First-principles data

According to DFT-r2SCAN, W substituting for Al in Ti3Al [P63/mmc] (1 in 6) has a lattice parameter a of 5.758 Å, a lattice constant c of 4.639 Å, a mean dopant–neighbour distance over the 12 closest atoms of 2.842 Å and a volumetric strain based on volume per atom of 0.508 %.
According to DFT-HSE06, Sb substituting for S in Rb2Cu2STe [Amm2] (1 in 6) has a lattice parameter a of 5.247 Å, a b lattice parameter of 5.315 Å, a lattice constant c of 15.56 Å, a mean dopant–neighbour distance over the 2 closest atoms of 2.464 Å and a volumetric strain based on volume per atom of 1.904 %.
According to DFT-r2SCAN, Sc6AgTe2 [P-62m] has a lattice parameter a of 7.849 Å and a lattice constant c of 3.821 Å.
According to DFT-r2SCAN, LaTiPO [P4/nmm] has a lattice parameter a of 4.100 Å and a lattice constant c of 8.985 Å.
At the DFT-r2SCAN level, CdHg4S2Se3 [Imm2] shows a lattice parameter a of 4.303 Å, a b lattice parameter of 4.304 Å and a lattice constant c of 30.21 Å.
According to DFT-HSE06, KTeOF3 [P2_1] has a lattice parameter a of 6.149 Å, a b lattice parameter of 4.867 Å and a lattice constant c of 7.900 Å.
At the DFT-r2SCAN level, Mo on the vanadium site (site 3 of 3) in HfV3Al2C2 [P3m1] (1 of 12 replaced) shows a lattice parameter a of 2.989 Å, a lattice constant c of 13.48 Å, a mean dopant–neighbour distance over the 3 closest atoms of 2.102 Å and a volumetric strain based on volume per atom of 0.611 %.
At the DFT-r2SCAN level, Cl on the Se site in La2RhSe [R-3m] (1 of 7 replaced) shows a lattice parameter a of 4.168 Å, a lattice constant c of 22.17 Å, a mean dopant–neighbour distance over the 6 closest atoms of 3.213 Å and a volumetric strain based on volume per atom of 0.044 %.
According to DFT-r2SCAN, YSc2AlN4 [R-3m] has a lattice parameter a of 3.187 Å and a lattice constant c of 31.09 Å.
At the DFT-PBEsol level, In2CuCl2Br2 [I4/mmm] shows a lattice parameter a of 4.681 Å, a lattice constant c of 15.86 Å, a density ρ of 5.008 g/cm^3, a ⟨dNN⟩ of 2.638 Å and an average distance from In to its 9 nearest neighbors of 3.254 Å.
At the DFT-PBEsol level, P on the O site (site 5 of 5) in H2CuSeO5 [P-1] (1 of 20 replaced) shows a lattice parameter a of 5.334 Å, a b lattice parameter of 5.493 Å, a lattice constant c of 7.807 Å, a mean dopant–nearest-neighbour distance of 2.217 Å and a volumetric strain based on volume per atom of 3.522 %.
According to DFT-r2SCAN, Sb substituting for Si in Sc4Ga3Si [Pmm2] (1 in 4) has a lattice parameter a of 3.829 Å, a b lattice parameter of 4.066 Å, a lattice constant c of 10.16 Å, a mean dopant–neighbour distance over the 9 closest atoms of 2.915 Å and a volumetric strain based on volume per atom of 1.641 %.